* gaseous Co(CO)3, name: tricarbonylcobalt: PBE0-D3(BJ)//ωB97X-D3(BJ) ionisation energy (vertical) 7.93 eV, adiabatic ionization potential 7.21 eV
* gaseous InCl3(NH3), name: amminetrichloroindium: CCSD(T)//ωB97X-D3(BJ) (remark: not checked against measurements) ionisation energy (vertical) 11.22 eV, adiabatic ionization potential 10.26 eV, E(neutral) − E(anion) with both at the neutral equilibrium geometry 0.45 eV, electron affinity (adiabatic) 1.43 eV, vertical detachment energy of the anion 2.74 eV
* gaseous TiCl3(NC4H8), name: trichloro(pyrrolidino)titanium: ωB97M-V//ωB97X-D3(BJ) (remark: not checked against measurements) ionisation energy (vertical) 9.11 eV, E(neutral) − E(anion) with both at the neutral equilibrium geometry 1.68 eV, electron affinity (adiabatic) 2.29 eV, vertical detachment energy of the anion 2.77 eV
* gaseous P(OEt), name: ethoxophosphorus: r²SCAN-D4//ωB97X-D3(BJ) (remark: not checked against measurements) ionisation energy (vertical) 8.19 eV, adiabatic ionization potential 7.82 eV, E(neutral) − E(anion) with both at the neutral equilibrium geometry 0.47 eV, electron affinity (adiabatic) 0.61 eV, vertical detachment energy of the anion 0.72 eV
* gaseous Ir(MeCp), name: (methylcyclopentadienyl)iridium: B2GP-PLYP-D3(BJ)//ωB97X-D3(BJ) (remark: not checked against measurements) ionisation energy (vertical) 6.29 eV, adiabatic ionization potential 6.13 eV, E(neutral) − E(anion) with both at the neutral equilibrium geometry 0.98 eV, electron affinity (adiabatic) 1.11 eV, vertical detachment energy of the anion 1.21 eV
* gaseous Ir(MeCp)(C2H4), name: (ethylene)(methylcyclopentadienyl)iridium: B2GP-PLYP-D3(BJ)//ωB97X-D3(BJ) (remark: not checked against measurements) ionisation energy (vertical) 7.04 eV, adiabatic ionization potential 6.72 eV, E(neutral) − E(anion) with both at the neutral equilibrium geometry 0.51 eV, electron affinity (adiabatic) 0.77 eV, vertical detachment energy of the anion 1.04 eV
* gaseous NbF4(NCO), name: tetrafluoro(isocyanato)niobium: ωB97M-V//ωB97X-D3(BJ) (remark: not checked against measurements) ionisation energy (vertical) 12.26 eV, adiabatic ionization potential 10.73 eV, E(neutral) − E(anion) with both at the neutral equilibrium geometry 1.67 eV, electron affinity (adiabatic) 2.45 eV, vertical detachment energy of the anion 3.12 eV
* gaseous CdCl, name: cadmium monochloride: r²SCAN-D4//ωB97X-D3(BJ) (remark: not checked against measurements) ionisation energy (vertical) 8.84 eV, adiabatic ionization potential 8.77 eV, E(neutral) − E(anion) with both at the neutral equilibrium geometry 2.01 eV, electron affinity (adiabatic) 2.25 eV, vertical detachment energy of the anion 2.57 eV
* gaseous Sn(O)Me, name: methyloxotin: CCSD(T)//ωB97X-D3(BJ) (remark: not checked against measurements) ionisation energy (vertical) 8.96 eV, IE_ad (rearranged cation structure) 5.35 eV, E(neutral) − E(anion) with both at the neutral equilibrium geometry 2.32 eV, electron affinity (adiabatic) 2.40 eV, vertical detachment energy of the anion 2.38 eV
* gaseous CBr2I, name: dibromoiodomethyl radical: ωB97M-V//ωB97X-D3(BJ) (remark: not checked against measurements) ionisation energy (vertical) 7.87 eV, E(neutral) − E(anion) with both at the neutral equilibrium geometry 1.17 eV, electron affinity (adiabatic) 2.32 eV, vertical detachment energy of the anion 3.22 eV
* gaseous Zn(allyl), name: (allyl)zinc: ωB97M-V//ωB97X-D3(BJ) (remark: not checked against measurements) ionisation energy (vertical) 7.06 eV, adiabatic ionization potential 7.01 eV, E(neutral) − E(anion) with both at the neutral equilibrium geometry 1.04 eV, electron affinity (adiabatic) 1.18 eV, vertical detachment energy of the anion 1.27 eV
* gaseous IrH(chd), name: (1,3-cyclohexadiene)hydridoiridium: ωB97M-V//ωB97X-D3(BJ) (remark: not checked against measurements) ionisation energy (vertical) 7.64 eV, adiabatic ionization potential 7.55 eV, E(neutral) − E(anion) with both at the neutral equilibrium geometry 0.34 eV, electron affinity (adiabatic) 0.61 eV, vertical detachment energy of the anion 0.68 eV
* gaseous VI3, name: vanadium triiodide: CCSD(T)//ωB97X-D3(BJ) (remark: not checked against measurements; a large triples correction) ionisation energy (vertical) 8.13 eV, adiabatic ionization potential 8.09 eV
* gaseous AuMe3(PMe3), name: trimethyl(trimethylphosphine)gold: B2GP-PLYP-D3(BJ)//ωB97X-D3(BJ) (remark: not checked against measurements) ionisation energy (vertical) 7.92 eV, adiabatic ionization potential 7.43 eV
* gaseous InO(OH), name: hydroxooxoindium: ωB97M-V//ωB97X-D3(BJ) (remark: not checked against measurements) ionisation energy (vertical) 9.35 eV, adiabatic ionization potential 9.13 eV, E(neutral) − E(anion) with both at the neutral equilibrium geometry 0.69 eV, electron affinity (adiabatic) 1.61 eV
* gaseous InHFCl, name: chlorofluorohydridoindium: r²SCAN-D4//ωB97X-D3(BJ) (remark: not checked against measurements) ionisation energy (vertical) 11.25 eV, adiabatic ionization potential 10.90 eV, E(neutral) − E(anion) with both at the neutral equilibrium geometry 0.45 eV, electron affinity (adiabatic) 1.72 eV, vertical detachment energy of the anion 2.70 eV
* gaseous SiH2Et, name: ethyldihydridosilicon: CCSD(T)//ωB97X-D3(BJ) (remark: not checked against measurements) ionisation energy (vertical) 8.05 eV, adiabatic ionization potential 7.09 eV, E(neutral) − E(anion) with both at the neutral equilibrium geometry 0.69 eV, vertical detachment energy of the anion 1.70 eV
* gaseous ZrCpH3, name: (cyclopentadienyl)trihydridozirconium: PBE0-D3(BJ)//ωB97X-D3(BJ) (remark: not checked against measurements) ionisation energy (vertical) 9.45 eV, IE_ad (rearranged cation structure) 7.06 eV, E(neutral) − E(anion) with both at the neutral equilibrium geometry 0.28 eV, electron affinity (adiabatic) 0.66 eV, vertical detachment energy of the anion 0.93 eV
* gaseous RuF2Cl, name: chlorodifluororuthenium: PBE0-D3(BJ)//ωB97X-D3(BJ) (remark: not checked against measurements) ionisation energy (vertical) 10.32 eV, E(neutral) − E(anion) with both at the neutral equilibrium geometry 2.59 eV, electron affinity (adiabatic) 2.95 eV, vertical detachment energy of the anion 3.88 eV
* gaseous hfac, name: the neutral radical of the hexafluoroacetylacetonato ligand: PBE0-D3(BJ)//ωB97X-D3(BJ) (remark: not checked against measurements) ionisation energy (vertical) 10.88 eV, E(neutral) − E(anion) with both at the neutral equilibrium geometry 3.68 eV, vertical detachment energy of the anion 4.31 eV
* gaseous Hf(NMe2)(OEt), name: (dimethylamido)(ethoxo)hafnium: r²SCAN-D4//ωB97X-D3(BJ) (remark: not checked against measurements) ionisation energy (vertical) 5.85 eV, adiabatic ionization potential 5.46 eV
* gaseous ZnH(NEtMe), name: (ethylmethylamido)hydridozinc: PBE0-D3(BJ)//ωB97X-D3(BJ) (remark: not checked against measurements) ionisation energy (vertical) 7.51 eV, adiabatic ionization potential 7.32 eV
* gaseous GeHI3, name: triiodogermane: ωB97M-V//ωB97X-D3(BJ) ionisation energy (vertical) 9.58 eV
* gaseous HfBr(NMe2), name: bromo(dimethylamido)hafnium: PBE0-D3(BJ)//ωB97X-D3(BJ) (remark: not checked against measurements; the spin-orbit correction may lower a closed shell slightly too much) ionisation energy (vertical) 6.69 eV, adiabatic ionization potential 6.38 eV, E(neutral) − E(anion) with both at the neutral equilibrium geometry 0.55 eV, electron affinity (adiabatic) 0.67 eV